DFT results

Calculations on MoO2(acac)2 adsorbed on Mo(110) precovered with 1.7 acac per nm² (1.75 nm² cell, acac: acetylacetonate) with rev-vdW-DF2 (remark: this method missed its lab check on clean surfaces; the search may have missed a lower arrangement of the layer) yield a surface binding energy of the adsorbate, E_b (negative if bound) of -5.44 eV.
Calculations on the β-Si3N4(10-10) surface bearing 4.5 NH2 and 4.5 NH per nm², with adsorbed O2 (molecularly adsorbed at 0.76 per nm²) with HSE06-D3//r2SCAN+rVV10 (remark: not checked against measurements; at best metastable, as a reacted form is lower in r2SCAN+rVV10) yield an adsorption energy, negative when adsorption is favourable of -0.14 eV.
Calculations on H2O on PF3/Ru(0001) at a precoverage of 2.9 PF3/nm² (supercell area of 1.02 nm²) with r2SCAN+rVV10//rev-vdW-DF2 (remark: the same calculation in rev-vdW-DF2 missed its lab check on clean surfaces) yield a surface binding energy of the adsorbate, E_b (negative if bound) of -0.86 eV and a change in adsorbate binding energy from the clean surface (positive = weakened, negative = strengthened) of -0.12 eV.
Calculations on CH3NCH2/D0_23-ZrAl3(110) (Al-terminated) with RPBE//rev-vdW-DF2 (remark: the same calculation in rev-vdW-DF2 missed its lab check) yield a surface binding energy of the adsorbate, E_b (negative if bound) of -0.67 eV and a formation energy referenced to gas-phase CH4, NH3 and H2 of 2.65 eV.
Calculations on CH3 adsorbed on Ir(111) precovered with 1.9 hfac per nm² (1.61 nm² cell, hfac: hexafluoroacetylacetonate) with optB88-vdW//rev-vdW-DF2 (remark: the same calculation in rev-vdW-DF2 missed its lab check on clean surfaces) yield a surface binding energy of the adsorbate, E_b (negative if bound) of -2.09 eV.
With rev-vdW-DF2//r2SCAN+rVV10, we obtain for SiMe3(NHSiMe3) adsorbed on bare wurtzite ZnO(10-10) (coverage 0.54 per nm², intact) (remark: not checked against measurements; at best metastable, as a reacted form is lower in r2SCAN+rVV10) an adsorption energy, negative when adsorption is favourable of -1.41 eV.
With rev-vdW-DF2, we obtain for SiCl2 adsorbed on the Si-terminated Mo3Si(110) surface pre-covered by 4.4 Cl nm⁻² (supercell area of 1.35 nm²) (remark: this method missed its lab check on clean surfaces) a surface binding energy of the adsorbate, E_b (negative if bound) of -2.54 eV and a change in adsorbate binding energy from the clean surface (positive = weakened, negative = strengthened) of -0.16 eV.
Calculations on adsorption of SiHCl3 on bare hexagonal La2O3(0001) (molecularly adsorbed at 0.83 per nm²) with rev-vdW-DF2//r2SCAN+rVV10 (remark: not checked against measurements; at best metastable, as a reacted form is lower in r2SCAN+rVV10) yield an adsorption energy, negative when adsorption is favourable of -1.29 eV.
Calculations on PH3 on GaN(0001) with H bonded to the outermost Ga layer, one free Ga site per four (molecularly adsorbed at 0.95 per nm²) with r2SCAN+rVV10 (remark: not checked against measurements; the slab has an unscreened polarization field) yield an adsorption energy, negative when adsorption is favourable of -1.34 eV.
Calculations on the Rh(C2H4)2(acetylacetonato) complex on Rh(211) pre-dosed with 11.2 H per nm² (1.78 nm² cell, acac: acetylacetonate) with rev-vdW-DF2 (remark: this method missed its lab check on clean surfaces) yield a surface binding energy of the adsorbate, E_b (negative if bound) of -1.99 eV and a change in adsorbate binding energy from the clean surface (positive = weakened, negative = strengthened) of 0.77 eV.
With rev-vdW-DF2//r2SCAN+rVV10, we obtain for CoCp(CO)2 adsorbed on hydroxylated β-Ga2O3(010), with 5.8 terminal OH and 5.8 bridging OH per nm² (molecularly adsorbed at 0.73 per nm²) (remark: not checked against measurements) an adsorption energy, negative when adsorption is favourable of -0.64 eV.
Calculations on SiMe3Cl adsorbed on bare Re(0001) (coverage 0.95 per nm², intact) with r2SCAN+rVV10 (remark: this method missed its lab check; at best metastable, as a reacted form is lower in r2SCAN+rVV10) yield an adsorption energy, negative when adsorption is favourable of -0.84 eV.